bare (100)-oriented germanium surface with asymmetric dimers in a primitive (2×2) pattern, surface Ge atom (bonded to 3 Ge, and to N of the adsorbate; 0.6 Å below the adsorbate-free surface's top heavy atom; one of 2 alike) beside intact adsorbed Hf(NMe2)4, θ = 0.78 nm⁻²; HSE06 ΔSCF on r2SCAN+rVV10 geometries (remark: its lab check passed, but had no case like this; a 3p hole stands in for the 3d one); Ge 3d5/2 core-level binding energy (CLBE, from the surface's pre-adsorption vacuum level, aligned to one measured peak): 34.03 eV; ΔEB(Ge 3d5/2) relative to the substrate line: 0.20 eV